With r2SCAN, from the Fermi surface, we obtain for ScRh2Sn2 [P4/nmm] an average plasma frequency of 3.88 eV.
Calculations on LuSc2 [Cmcm] with r2SCAN+rVV10 yield a volumetric mass density of 5.62 g/cm^3, an energy above the lowest-energy combination of other phases of 10 meV atom⁻¹, an E_coh of 4.33 eV atom⁻¹ and a total density of states (TDOS) at EF of 0.82 per eV per atom.
Calculations on HgInGaO4 [Imma] with r2SCAN yield a K0 of 152 GPa.
With r2SCAN+rVV10, we obtain for ZnInGeAs3 [Cm] a volumetric mass density of 5.47 g/cm^3, an energy above the lowest-energy combination of other phases of 26 meV atom⁻¹, an E_coh of 3.17 eV atom⁻¹ and a total density of states (TDOS) at EF of 0.00 per eV per atom.
With r2SCAN+U, we obtain for BaCu2O2 [I41/amd] a K0 of 76 GPa.
Calculations on SrAg4Ga2 [I4/mmm] with r2SCAN+rVV10 yield a total magnetic moment per atom of 0.00 μB per atom.
With r2SCAN, we obtain for the (101) surface of Y2GeO2 [I4/mmm] a surface energy of 0.54 J/m2.
Calculations on Ni4Ru3 [I4/mmm] with r2SCAN (remark: the magnetic order is undecided) yield a total magnetic moment per atom of 0.00 μB per atom.
Calculations on Cr2B (dichromium boride) [I4/mcm] with r2SCAN yield a volumetric mass density of 6.88 g/cm^3, an energy above the lowest-energy combination of other phases of 66 meV atom⁻¹, an E_coh of 4.61 eV atom⁻¹ and a total density of states (TDOS) at EF of 0.71 per eV per atom. When Cr2B (I4/mcm) is measured, the density is 6.53 g/cm³ (CuAl2 type, theoretical (X-ray) density).
With r2SCAN+rVV10, we obtain for Cu3Se2S [Imm2] a formation energy from the elements of -0.21 eV atom⁻¹.
With HSE06, we obtain for Sr7Pa4WF44 [P1] a calculated band-gap energy of 2.92 eV.
With r2SCAN+rVV10, we obtain for the (10-1) surface of Ga2Te5 [C2/m] a surface energy of 0.22 J/m2.
With r2SCAN+rVV10, we obtain for gasparite-(La) (lanthanum arsenate) an energy of the next band above the CBM at the same k-point, relative to the CBM of 0.53 eV, a minimum energy spacing between the highest and second-highest valence bands near the band edge of 0.08 eV, a minimum eigenvalue of the hole effective-mass tensor of 1.79 m_e, an effective hole mass mh* along the direction of largest mass of 7.21 m_e, an abs(Ev↑ − Ev↓) of 0.00 eV and a VB1–VB2 splitting at the VBM of 0.35 eV.
With r2SCAN, we obtain for the (10-10) surface of NiAuBi2 [P-3m1] (without spin polarization) a work function of 4.21 eV.
With HSE06, we obtain for 8H-silicon carbide a Nv*K* for holes (HSE06) of 2.3, a minimum effective mass of holes over all directions at the HSE06 level of 1.16 m_e, a largest principal hole effective mass (HSE06) of 1.28 m_e, a smallest HSE06 direct gap between the top two valence bands near the band edge of 0.00 eV, an assured HSE06 complexity factor for holes of 2.3 and an assured DOS mass md* for holes from HSE06 of 2.06 m_e.
Calculations on Mg5Pd [P-62m] with r2SCAN yield a K0 of 56 GPa.